Simulation summary

formula, symmetry, functional, adsorption energy of O by HSE06 [eV], adsorption energy of S by HSE06 [eV], adsorption energy of O less that of S by HSE06 [eV]
CdSiP2 (110) surface, "I-42d, No. 122", the study of adsorption in HSE06 (starting from r2SCAN+rVV10's structures), 0.33, -0.06, 0.38
MgAgAs-type TiPtGe (100) surface, -, the study of adsorption in HSE06 (starting from r2SCAN+rVV10's structures), -0.99, -1.59, 0.59